Simulation summary

Co2C [Pnnm], -1.5% biaxial strain in the (001) plane / r2SCAN meta-GGA / average DOS within approximately ±0.2 eV of the Fermi level 0.855 states/eV per atom / energy difference ΔE with respect to the unstrained lattice 5.817 meV/atom / direction-averaged in-plane stress σ$_{ip}$ (positive for tension) -7.210 GPa
PbSi$_4$C [Imm2, orthorhombic], uniaxial strain ε = -1.2% along [010] / optB88-vdW / average DOS within approximately ±0.2 eV of the Fermi level 0.273 states/eV per atom / energy difference ΔE with respect to the unstrained lattice 1.154 meV/atom / σ (uniaxial, tension positive) -1.546 GPa
Ta$_4$Pd$_5$Au [Cmmm, orthorhombic] / r2SCAN+rVV10 / average DOS within approximately ±0.2 eV of the Fermi level 0.571 states/eV per atom
Mg$_3$Cu$_2$In [P4/mmm, tetragonal] / DFT (PBEsol) / average DOS within approximately ±0.2 eV of the Fermi level 0.307 states/eV per atom / direction-averaged ω$_p$ 7.944 eV / Drude ħω_p (ab-plane component) 8.193 eV / unscreened plasma frequency along c 7.422 eV / product of resistivity and electron mean free path, averaged over directions 9.309 10⁻¹⁶ Ω m² / basal-plane resistivity scaling figure of merit (ρ$_{0λ}$) 8.899 10⁻¹⁶ Ω m²
La$_2$AlSi$_2$ [Immm, orthorhombic], lattice parameters set to La$_2$InSi$_2$ values / DFT-LDA / average DOS within approximately ±0.2 eV of the Fermi level 0.745 states/eV per atom
LuRuIrGa2 [I-4m2], on the lattice of LaRuIrGa2 / r2SCAN meta-GGA / average DOS within approximately ±0.2 eV of the Fermi level 0.284 states/eV per atom / direction-averaged ω$_p$ 2.036 eV / Drude ħω_p (ab-plane component) 2.263 eV / unscreened plasma frequency along c 1.482 eV / product of resistivity and electron mean free path, averaged over directions 49.13 10⁻¹⁶ Ω m² / basal-plane resistivity scaling figure of merit (ρ$_{0λ}$) 40.31 10⁻¹⁶ Ω m²
Zr3MoPt2Si3 [Amm2] / r2SCAN+D3(BJ) / average DOS within approximately ±0.2 eV of the Fermi level 0.223 states/eV per atom
W3Mo5 [P4/mmm], on the lattice of W3Cr5 / optB88-vdW / average DOS within approximately ±0.2 eV of the Fermi level 0.545 states/eV per atom
VPd$_7$ [I4/mmm, tetragonal], uniaxial strain ε = +1% along [110] / HSE06 hybrid DFT / average DOS within approximately ±0.2 eV of the Fermi level 0.420 states/eV per atom / energy difference ΔE with respect to the unstrained lattice 0.913 meV/atom / σ (uniaxial, tension positive) 1.831 GPa
ZrRuNiMg [F$\bar{4}$3m, cubic], lattice parameters set to ZrRuNiIn values / DFT-LDA / average DOS within approximately ±0.2 eV of the Fermi level 0.374 states/eV per atom / average Fermi velocity 3.381 10⁵ m/s
3R-NbS2 [R3m] / r2SCAN+D3(BJ)-ATM+SOC / average DOS within approximately ±0.2 eV of the Fermi level 0.920 states/eV per atom / average Fermi velocity 2.168 10⁵ m/s
HfFeGa$_5$ [P4/mmm, tetragonal] / LAK / average DOS within approximately ±0.2 eV of the Fermi level 0.326 states/eV per atom